DFT results

B3LYP-D4/C-PCM with no outer waters gives the monoanion [Hf(H₃SiO₄)(OH)₄(H₂O)]⁻ in water solution (octahedral, singlet, ligand bound by 1 O, protonated at O ×3; ligand, in any protonation state: silicate) a distance between hafnium and the coordinating oxygen of the ligand of 2.107 Å, a minimum Hf–OH bond distance of 2.056 Å, a maximum Hf–OH bond distance of 2.112 Å and a d(Hf–OH2) of 2.350 Å.